ordered Rb1.5K0.5Te (space group P-4m2, no. 115) | r²SCAN+rVV10 | mean electron mass 0.32 electron masses
LaZn3Sb3 (space group P63/mmc, no. 194) | r²SCAN+rVV10 | mean electron mass 0.53 electron masses
PtSiP (space group P21, no. 4) | r2SCAN | mean electron mass 0.73 electron masses
Ra3SrZn2W2O12 (space group R3m) | r2SCAN | mean electron mass 1.60 electron masses
CsCuSeBr6 (space group C2, no. 5) | r²SCAN+rVV10 | mean electron mass 4.90 electron masses
PmBiO2Br2 (space group P4mm, no. 99) | r²SCAN+rVV10 | mean electron mass 0.29 electron masses
RbAg2NbCl8 (space group P-1, no. 2) | r²SCAN+rVV10 | mean electron mass 1.50 electron masses
KCd2Cl5 (space group Cmcm, no. 63) | r²SCAN+rVV10 | mean electron mass 0.47 electron masses
huntite-type LuAl3(BO3)4 | r2SCAN | mean electron mass 2.60 electron masses
AcGaRuO6 (space group P-31c) | r2SCAN | mean electron mass 4.20 electron masses
Cu2CoBr4 (space group I-42m, no. 121) | r²SCAN+U+rVV10 | mean electron mass 9.00 electron masses
alpha-ZnCl2 | r²SCAN+rVV10 | mean electron mass 0.44 electron masses